{"formula": "MgPb₂I₆", "sg": "C2/m", "case": "free-standing 2D crystal, 2-layer-thick film", "xc": "HISS+SOC", "calculated band-gap energy [eV]": 2.7}
{"formula": "ordered WTe₁.₅S₀.₅", "sg": "Cm", "xc": "rVV10", "calculated band-gap energy [eV]": 0.6}
{"formula": "RuCoCu₂Al₆", "sg": "P3m1", "xc": "SCAN+rVV10", "calculated band-gap energy [eV]": 0.0}
{"formula": "Hf₃TaRh₂", "sg": "P4/mmm", "xc": "DFT-PBEsol", "calculated band-gap energy [eV]": 0.0}
{"formula": "CaNiAsN", "sg": "P4/nmm", "case": "(100) face, 3.7 Å thick layer", "xc": "DFT-HSE06", "calculated band-gap energy [eV]": 0.3}
{"formula": "ordered TaW₀.₅Mo₀.₅", "sg": "P4/mmm", "case": "(110) face, 9.1 Å thick layer", "xc": "DFT-HSE06", "calculated band-gap energy [eV]": 0.0}
{"formula": "BaMg", "sg": "P4/mmm", "case": "(101) face, 12.1 Å thick layer", "xc": "DFT-HSE06", "calculated band-gap energy [eV]": 0.0}
{"formula": "Co₄Pt₂Cu", "sg": "R3̄m", "case": "(112̄0) face, 3.9 Å thick layer", "xc": "DFT-PBEsol", "calculated band-gap energy [eV]": 0.0}
{"formula": "Mn₈Ge", "sg": "I4/mmm", "xc": "DFT-PBEsol", "calculated band-gap energy [eV]": 0.0}
{"formula": "Cu5Al", "case": "(10-10) film, about 8 Å thick ({11-20} on the underlying hexagonal axes), with Co for the outermost Cu", "xc": "PBEsol+DMFT", "calculated band-gap energy [eV]": 0.0}
{"formula": "monoclinic TbHO₂", "xc": "DFT-HSE06", "calculated band-gap energy [eV]": 4.5}
{"formula": "AgBi₂S₃Cl", "sg": "P2₁/m", "case": "(010) face, 7.9 Å thick layer", "xc": "DFT (LDA)", "calculated band-gap energy [eV]": 0.9}